DFT results

DFT-HSE06 gives Zn on the In site in indium gallium zinc oxide (InGaZnO₄) (P2/m) (with its cations ordered, on the In site with 6 O neighbours at a mean 2.19 Å, net spin 2 μB at charge +1 and 1 μB at charge 0) (remark: such values missed their lab check) an effective mode energy in charge state +1, one-dimensional +1/0 configuration coordinate of 20 meV, a Franck–Condon relaxation energy in charge state 0 after a vertical transition from charge state +1 of 0.65 eV, a Huang–Rhys S of the final charge state 0 after a vertical transition at the geometry of charge state +1 of 21, an effective mode energy in charge state 0, one-dimensional +1/0 configuration coordinate of 23 meV and a FWHM at 0 K of the luminescence from electron capture by a centre of charge +1 of 0.39 eV. ωB97X-D3(BJ) predicts that the association complex formed by NbF₅ and SiH₂Cl₂ in the gas phase before they exchange ligands to yield NbClF₄ and SiH₂ClF (singlet) has a r_Nb–F (bond cleaved in the reaction) of 1.88 Å, a MBO(Nb–F) for the bond broken during the reaction of 0.85, a r_Si–Cl (bond cleaved in the reaction) of 2.09 Å, a MBO(Si–Cl) for the bond broken during the reaction of 0.96, a r(Nb–Cl) for the bond made in the reaction of 2.79 Å and a Mayer bond order of the Nb–Cl bond formed in the reaction of 0.35. CCSD(T)//ωB97X-D3(BJ) gives the reaction SiF(OSiH₃)(g) + e⁻ → Si(OSiH₃)⁻(g) + F(g) (remark: not checked against measurements) a thermochemical onset at 0 K of 5.79 eV. ωB97M-V/SMD//B3LYP-D4 with 12 explicit outer waters predicts that the aqueous half-reaction [Ru(CH3N5)(OH)(H2O)4]²⁺ + e⁻ ⇌ [Ru(CH2N5)(H2O)5]⁺ (ligand, in any protonation state: 5-aminotetrazolate) (remark: the method's mean absolute error on like measurements is 0.19 V) has a standard electrode potential vs SHE of 0.13 V.